{"formula": "NbKS2", "sg": "P6_3/mmc", "case": "carriers: electrons", "xc": "a thermal average over PBEsol's bands (fitted to HSE06's)", "electron conductivity mass m*c from the HSE06 band structure [m0]": 0.511}